First-principles data

Q: What does rev-vdW-DF2 give for the reaction Zr(N(CH3)2)3Cp(g) + 4 AlH3(N(CH3)3)(g) → ZrAl3(s) + AlCp(g) + 4 N(CH3)3(g) + 3 CH3NCH2(g) + 15/2 H2(g) (remark: this method missed its lab check, putting depositions too far uphill)?
A: The electronic reaction energy is 4.99 eV, the reaction free energy with each gas at 1 bar (200 °C) is -2.24 eV, the reaction free energy with each gas at 1 bar (300 °C) is -3.58 eV and the reaction free energy with each gas at 1 bar (400 °C) is -4.93 eV.